Computed values

1. Co2SiGe2 (P-3m1), in the unit cell of Co2GaGe2: HSE06 DOS near E_F (about ±0.2 eV) 0.291 states/eV per atom
2. Ag3Ga (P-6m2), in the unit cell of AuAg3: rSCAN DOS near E_F (about ±0.2 eV) 0.232 states/eV per atom
3. HgPt2Fe (P4/mmm), in the unit cell of FePt2Zn: HISS DOS near E_F (about ±0.2 eV) 0.247 states/eV per atom, spin polarisation near the Fermi level -40.81 %, highest spin moment of any atom 3.659 Bohr magnetons
4. Au2Cu2Mo (P-3m1), in the unit cell of MoPd2Au2: OFR2 DOS near E_F (about ±0.2 eV) 0.544 states/eV per atom
5. Sc3As2S (P-3m1), +3.6% biaxial strain in the (0001) plane: HSE12 DOS near E_F (about ±0.2 eV) 0.249 states/eV per atom, E_strain 27.86 meV/atom, average in-plane stress (tensile positive) 6.052 GPa
6. AlRuMo2 (P4mm), in the unit cell of Mo2RuCu: optB88-vdW DOS near E_F (about ±0.2 eV) 0.761 states/eV per atom, ⟨v_F⟩ 3.352 10⁵ m/s
7. CrB-type YGe (Cmcm): HSE06 DOS near E_F (about ±0.2 eV) 0.391 states/eV per atom, ⟨v_F⟩ 5.771 10⁵ m/s
8. Pd2Ga3 (P-3m1): PBEsol DOS near E_F (about ±0.2 eV) 0.279 states/eV per atom, G_Hill 42.33 GPa, aggregate Young's modulus Y (VRH) 113.8 GPa, C11 172.0 GPa, C12 86.75 GPa, C13 91.92 GPa
9. AgRh2Y3 (P4/mmm), in the unit cell of Sc3Rh2Ag: HSE06 DOS near E_F (about ±0.2 eV) 0.354 states/eV per atom
10. GaHf2P (Cmcm): r2SCAN+SOC DOS near E_F (about ±0.2 eV) 0.346 states/eV per atom
11. CuPdZrMg (F-43m): HSEsol+SOC DOS near E_F (about ±0.2 eV) 0.683 states/eV per atom, ⟨v_F⟩ 4.579 10⁵ m/s
12. CuPdV2 (P4/mmm): HSE06 DOS near E_F (about ±0.2 eV) 0.729 states/eV per atom, ⟨v_F⟩ 3.860 10⁵ m/s
13. HgZr5 (P4/mmm): WC DOS near E_F (about ±0.2 eV) 1.189 states/eV per atom
14. BaN2 (C2/c), in the unit cell of RaN2: HSEsol DOS near E_F (about ±0.2 eV) 0.406 states/eV per atom
15. C54-TiSi2, -1.6% isotropic strain within the (100) plane: r2SCAN+rVV10 DOS near E_F (about ±0.2 eV) 0.327 states/eV per atom, E_strain 9.553 meV/atom, average in-plane stress (tensile positive) -6.813 GPa
16. Al2NiAg3La2 (P3m1), in the unit cell of La2Pd3NiAl2: r2SCAN+rVV10 DOS near E_F (about ±0.2 eV) 0.750 states/eV per atom